Calculated properties

Crystal & Symmetry & Case & Method & Remark & net reaction energy per atom removed [eV] \\
\hline
FeF3(01-12) at its fivefold site & - & reaction Fe* + 3 F* + Hacac(g) → Fe vacancy + FeF2(acac)(g) + HF(g) at a top Fe atom (originally bonded to 5 F), 1.33 nm² cell & ωB97M-V//r2SCAN+rVV10 & r2SCAN+rVV10 missed its lab check on which materials etch & 3.84 \\
InF3 (bulk) & R-3c & etch reaction InF3(s) + 2 THF(g) → InF3(THF)2(g) & RPBE//r2SCAN+rVV10 & only r2SCAN+rVV10 has a lab check's verdict & 0.71 \\
HfF4 (bulk) & C2/c & etch reaction HfF4(s) + 4 NH3(g) → Hf(NH2)4(g) + 4 HF(g) & ωB97M-V//r2SCAN+rVV10 & only r2SCAN+rVV10 has a lab check's verdict & 7.60 \\
fluorinated bixbyite Y2O3(111), F areal density 3.1 × 10¹⁴ cm⁻² & - & reaction Y* + 3 F* + 2 CH3OH(g) → Y vacancy + YF(OCH3)2(g) + 2 HF(g) at a top Y atom (originally bonded to 3 O and 3 F), 1.94 nm² cell & rev-vdW-DF2//r2SCAN+rVV10 & r2SCAN+rVV10 missed its lab check on which materials etch & 8.97 \\
fluorinated anatase TiO2(101) surface bearing 10.3 F per nm² & - & reaction Ti* + 4 F* + HNMe2(g) → Ti vacancy + TiF3(NMe2)(g) + HF(g) at a top Ti atom (originally bonded to 4 O and 2 F), 1.16 nm² cell & RPBE//r2SCAN+rVV10 & r2SCAN+rVV10 missed its lab check on which materials etch & 2.07 \\
surface-fluorinated monoclinic ZrO2(-111) (F coverage: 18.0 atoms/nm²) & - & reaction Zr* + 4 F* + 4 Ga(NMe2)3(g) → Zr vacancy + Zr(NMe2)4(g) + 4 GaF(NMe2)2(g) at a top Zr atom (originally bonded to 6 F; already out on the surface, 6.4 Å from its lattice site), in a rebuilt form of the surface, 1.33 nm² cell & rev-vdW-DF2//r2SCAN+rVV10 & r2SCAN+rVV10 missed its lab check on which materials etch; the surface has many rebuilt forms, and lower ones may exist; the surface is metastable, as it has a lower form & 3.95 \\
MnCl2 (bulk) & R-3m & etch reaction MnCl2(s) + PF3(g) → MnCl2(PF3)(g) & RPBE//r2SCAN+rVV10 & only r2SCAN+rVV10 has a lab check's verdict & 0.81 \\
(111) CaF2 & - & reaction Ca* + 2 F* + 2 Ga(NMe2)3(g) → Ca vacancy + Ca(NMe2)2(g) + 2 GaF(NMe2)2(g) at a top Ca atom (originally bonded to 7 F), 1.52 nm² cell & RPBE//r2SCAN+rVV10 & r2SCAN+rVV10 missed its lab check on which materials etch & 6.28 \\
fluorinated bixbyite In2O3(111), F areal density 3.4 × 10¹⁴ cm⁻² & - & reaction In* + 3 F* + H2O(g) → In vacancy + InF2(OH)(g) + HF(g) at a top In atom (originally bonded to 3 O and 3 F), 1.78 nm² cell & rev-vdW-DF2//r2SCAN+rVV10 & r2SCAN+rVV10 missed its lab check on which materials etch & 5.74 \\
LaF3(0001) & - & reaction La* + 3 F* + 3 iPrOH(g) → La vacancy + La(OiPr)3(g) + 3 HF(g) at a top La atom (originally bonded to 9 F), 1.33 nm² cell & ωB97M-V//r2SCAN+rVV10 & r2SCAN+rVV10 missed its lab check on which materials etch & 8.41 \\
CuBr (bulk) & F-43m & etch reaction CuBr(s) + pyridine(g) → CuBr(py)(g) (py = pyridine) & rev-vdW-DF2//r2SCAN+rVV10 & only r2SCAN+rVV10 has a lab check's verdict & 0.17 \\
α-AlF3(01-12) at its sixfold site & - & reaction Al* + 3 F* + N2H4(g) → Al vacancy + AlF3(N2H4)(g) at a top Al atom (originally bonded to 6 F), 1.92 nm² cell & r2SCAN+rVV10 & not checked against measurements & 3.84 \\
SnF4 (bulk) & I4/mmm & etch reaction SnF4(s) + PEt3(g) → SnF4(PEt3)(g) & rev-vdW-DF2//r2SCAN+rVV10 & only r2SCAN+rVV10 has a lab check's verdict & -0.07 \\
β-ZrF4(100) with one extra ZrF4 unit & - & reaction Zr* + 4 F* + 2 N2H4(g) → ZrF4(N2H4)2(g) at the added Zr atom (originally bonded to 6 F), 1.54 nm² cell & rev-vdW-DF2//r2SCAN+rVV10 & not checked against measurements & -0.64 \\
GaF3(01-12) at its fivefold site & - & reaction Ga* + 3 F* + 2 Hdmae(g) → Ga vacancy + GaF(dmae)2(g) + 2 HF(g) (dmae = 2-dimethylaminoethoxide) at a top Ga atom (originally bonded to 5 F), 2.01 nm² cell & rev-vdW-DF2//r2SCAN+rVV10 & r2SCAN+rVV10 missed its lab check on which materials etch & 2.51 \\
YF3(010) with one added YF3 unit & - & reaction Y* + 3 F* + 2 Al(CH3)3(g) → YF(CH3)2(g) + 2 AlF(CH3)2(g) at the added Y atom (originally bonded to 6 F), 1.66 nm² cell & HSE06-D3(BJ)//r2SCAN+rVV10 & r2SCAN+rVV10 missed its lab check on which materials etch & 4.52 \\
bare MgO(100) & - & reaction Mg* + 2 HCl(g) + en(g) → Mg vacancy holding 2 H + MgCl2(en)(g) (en = ethylenediamine) at a top Mg atom (originally bonded to 5 O), 1.41 nm² cell & r2SCAN+rVV10 & not checked against measurements & -1.26 \\
β-PbF2 (111) facet & - & reaction Pb* + 2 F* + PMe3(g) → Pb vacancy + PbF2(PMe3)(g) at a top Pb atom (originally bonded to 7 F), 1.35 nm² cell & r2SCAN+rVV10 & not checked against measurements; the vacancy's form may be peculiar to r2SCAN+rVV10 & 1.79 \\
(10-14) FeCl2 & - & reaction Fe* + 2 Cl* + CH4(g) → Fe vacancy + FeCl(CH3)(g) + HCl(g) at a top Fe atom (originally bonded to 5 Cl), 1.50 nm² cell & rev-vdW-DF2//r2SCAN+rVV10 & r2SCAN+rVV10 missed its lab check on which materials etch; includes a rearrangement of the surface; its electronic state is in doubt; the vacancy's form may be peculiar to r2SCAN+rVV10 & 3.47 \\
CdF2 (bulk) & Fm-3m & etch reaction CdF2(s) + TMEDA(g) → CdF2(TMEDA)(g) (TMEDA = tetramethylethylenediamine) & RPBE//r2SCAN+rVV10 & only r2SCAN+rVV10 has a lab check's verdict & 0.60 \\
bulk CuCl & F-43m & etch reaction CuCl(s) + 2 pyridine(g) → CuCl(py)2(g) (py = pyridine) & HSE06-D3(BJ)//r2SCAN+rVV10 & only r2SCAN+rVV10 has a lab check's verdict & 0.30 \\
F-terminated α-Al2O3(0001) (10.2 F/nm²) & - & reaction Al* + 3 F* + Si(CH3)3(OCH3)(g) → Al vacancy + AlF2(OCH3)(g) + SiF(CH3)3(g) at a top Al atom (originally bonded to 3 F and 3 O), in a rebuilt form of the surface, 1.37 nm² cell & rev-vdW-DF2//r2SCAN+rVV10 & r2SCAN+rVV10 missed its lab check on which materials etch; the surface has many rebuilt forms, and lower ones may exist & 4.04 \\
(001) CuCl2 & - & reaction Cu* + 2 Cl* + 2 SMe2(g) → Cu vacancy + CuCl2(SMe2)2(g) at a top Cu atom (originally bonded to 4 Cl), 1.67 nm² cell & r2SCAN+rVV10 & not checked against measurements; a lower magnetic state may exist & 1.31 \\
LaCl3 (bulk) & P63/m & etch reaction LaCl3(s) + 3 CF3COOH(g) → La(CF3COO)3(g) + 3 HCl(g) & r2SCAN+rVV10 & - & 2.97 \\
LiF (bulk) & Fm-3m & etch reaction LiF(s) + THF(g) → LiF(THF)(g) & HSE06-D3(BJ)//r2SCAN+rVV10 & only r2SCAN+rVV10 has a lab check's verdict & 2.22 \\
fluorinated rutile SnO2(110) (9.3 F/nm²) & - & reaction Sn* + 4 F* + 4 Ga(NMe2)3(g) → Sn vacancy + Sn(NMe2)4(g) + 4 GaF(NMe2)2(g) at a top Sn atom (originally bonded to 5 O and 1 F), 1.29 nm² cell & r2SCAN+rVV10 & this method missed its lab check on which materials etch; sensitive to the slab's thickness & 5.40 \\